Simulation summary

When the (110) surface of Mg6Hf9N16 [P-42m] is calculated with r²SCAN, the surface energy is 1.38 J/m².